Simulation summary

Crystal	Case	Theory	Remark	Result
isolated neutral He–Se atom pair	lowest-energy electronic solution found, vs. two non-interacting atoms	scalar-relativistic MP2	not checked against measurements	interaction energy (1.3 Å apart) 3.425 eV; interaction energy (1.4 Å apart) 2.603 eV; interaction energy (1.5 Å apart) 2.135 eV; interaction energy (1.6 Å apart) 1.871 eV; interaction energy (1.8 Å apart) 1.454 eV; interaction energy (2 Å apart) 0.763 eV
isolated neutral Zn–Xe atom pair	lowest-energy electronic solution found, vs. two non-interacting atoms	scalar-relativistic LDA	not checked against measurements	interaction energy (0.7 Å apart) 761.9 eV; interaction energy (0.8 Å apart) 461.4 eV; interaction energy (0.9 Å apart) 280.8 eV; interaction energy (1 Å apart) 174.4 eV; interaction energy (1.1 Å apart) 111.6 eV; interaction energy (1.2 Å apart) 73.40 eV
isolated neutral H–Hf atom pair	lowest-energy electronic solution found, vs. two non-interacting atoms	scalar-relativistic Hartree-Fock	not checked against measurements; lacks spin-orbit coupling, which matters here	interaction energy (0.45 Å apart) 172.1 eV; interaction energy (0.5 Å apart) 127.3 eV; interaction energy (0.6 Å apart) 72.65 eV; interaction energy (0.7 Å apart) 43.16 eV; interaction energy (0.8 Å apart) 26.52 eV; interaction energy (0.9 Å apart) 16.57 eV
isolated neutral Cr–Zn atom pair	lowest-energy electronic solution found, vs. two non-interacting atoms	scalar-relativistic MP2	not checked against measurements; less sure, as one determinant describes the pair poorly	interaction energy (1.2 Å apart) 37.46 eV
an isolated pair of neutral Cs and Lu atoms	lowest electronic state found, relative to the separate atoms	scalar-relativistic PBE0	not checked against measurements	interaction energy (0.4 Å apart) 8371.4 eV; interaction energy (0.45 Å apart) 5758.6 eV; interaction energy (0.5 Å apart) 4095.2 eV; interaction energy (0.6 Å apart) 2227.1 eV; interaction energy (0.7 Å apart) 1267.6 eV; interaction energy (0.8 Å apart) 750.7 eV
isolated neutral Xe–Lu atom pair	lowest-energy electronic solution found, vs. two non-interacting atoms	scalar-relativistic MP2	not checked against measurements; less sure, as one determinant describes the pair poorly	interaction energy (3 Å apart) 0.591 eV; interaction energy (3.25 Å apart) 0.337 eV; interaction energy (3.5 Å apart) 0.184 eV; interaction energy (3.75 Å apart) 0.048 eV
isolated neutral Be–F atom pair	lowest-energy electronic solution found, vs. two non-interacting atoms	scalar-relativistic ωB97M-V	not checked against measurements	interaction energy (0.25 Å apart) 569.3 eV; interaction energy (0.3 Å apart) 382.4 eV; interaction energy (0.35 Å apart) 271.2 eV; interaction energy (0.4 Å apart) 202.2 eV; interaction energy (0.45 Å apart) 156.9 eV; interaction energy (0.5 Å apart) 121.9 eV
an isolated pair of neutral N and Pt atoms	lowest electronic state found, relative to the separate atoms	scalar-relativistic r2SCAN	not checked against measurements; lacks spin-orbit coupling, which matters here	interaction energy (1.4 Å apart) -0.965 eV; interaction energy (1.5 Å apart) -3.099 eV
an isolated pair of neutral Ne and P atoms	lowest electronic state found, relative to the separate atoms	scalar-relativistic MP2	not checked against measurements	interaction energy (0.35 Å apart) 997.3 eV; interaction energy (0.4 Å apart) 719.4 eV; interaction energy (0.45 Å apart) 540.4 eV; interaction energy (0.5 Å apart) 421.1 eV; interaction energy (0.6 Å apart) 261.3 eV; interaction energy (0.7 Å apart) 150.1 eV
an isolated pair of neutral C and Mo atoms	lowest electronic state found, relative to the separate atoms	scalar-relativistic ωB97M-V	not checked against measurements	interaction energy (0.125 Å apart) 11572.0 eV; interaction energy (0.15 Å apart) 8359.8 eV; interaction energy (0.2 Å apart) 4906.0 eV; interaction energy (0.25 Å apart) 3162.8 eV; interaction energy (0.3 Å apart) 2094.9 eV; interaction energy (0.35 Å apart) 1426.8 eV
an isolated pair of neutral Si and Sb atoms	lowest electronic state found, relative to the separate atoms	scalar-relativistic Hartree-Fock	not checked against measurements; the basis may hold a barely bound electron too tightly	interaction energy (0.4 Å apart) 2504.8 eV
an isolated pair of neutral Rb and Bi atoms	lowest electronic state found, relative to the separate atoms	scalar-relativistic MP2	not checked against measurements; lacks spin-orbit coupling, which matters here	interaction energy (1.1 Å apart) 192.2 eV; interaction energy (1.2 Å apart) 130.5 eV; interaction energy (1.3 Å apart) 90.13 eV; interaction energy (1.4 Å apart) 62.84 eV; interaction energy (1.5 Å apart) 44.04 eV; interaction energy (1.6 Å apart) 30.95 eV